Compound, Case, Theory, Remark, Energy change on moving the solute from a substitutional site in bulk Mo to the segregation site [eV]
Ge at the [1-10] Σ11 (113) symmetric tilt grain boundary in bcc Mo, "solute swapped for a Mo atom 2.3 Å from the plane of the boundary, one per 0.99 nm² of boundary area", r2SCAN, this method missed its lab check, -0.43